## HfZr2Mg3 in I4/mmm, -1% biaxial strain in the (110) plane
DFT-r2SCAN results
relative change in the (110) interplanar spacing: 1.541 %

## K2IrBr5 in P4/mmm
MACE-MPA-0 (machine-learned potential) results
elastic stiffness c44: 3.26 GPa
VRH Poisson's ratio: 0.317
longitudinal sound velocity v_l (polycrystalline): 2.071 km/s
polycrystalline transverse sound velocity: 1.071 km/s
θ_D from elastic constants: 108.8 K